First-principles data

crystal	symmetry	case	method	smallest-magnitude principal value of the ¹⁴N hyperfine tensor [MHz]	¹⁴N A-tensor eigenvalue of intermediate magnitude [MHz]	largest-magnitude principal value of the ¹⁴N hyperfine tensor [MHz]	core-polarization contribution to the ¹⁴N isotropic hyperfine coupling constant [MHz]
wurtzite GaN	P63mc	Be on Ga's site next to Ca on Ga's site, charge -1, spin 1/2, about C1 symmetry, nucleus: N with 1 Be at 1.79 Å and 3 Ga at 1.94 to 1.95 Å, 2.65 Å from the atom with the most spin	HSE06 hybrid DFT	10.7	10.7	25.1	-4.60